PuSb in P4/mmm was studied in DFT (PBEsol), where its formation energy equals -0.75 eV per atom. In the lab, PuSb (Fm-3m) shows a formation enthalpy of -150 kJ/mol (298 K).